Calculated properties

| compound | symmetry | case | functional | volume [Å³ per atom] |
|---|---|---|---|---|
| Li2Pd3O4 | Immm | - | DFT (r2SCAN) | 11.1 |
| ordered Rb0.5K0.5ZnP | P-3m1 | - | r2SCANh+SOC | 25.1 |
| Cu4Sn | I4/m | +0.8% (001) biaxial strain | DFT (PBEsol) | 13.3 |
| ordered Cd0.5Zn0.5S0.75Te0.25 | R3m | -3% (0001) biaxial strain | MACE-MPA-0 (machine-learned potential) | 24.3 |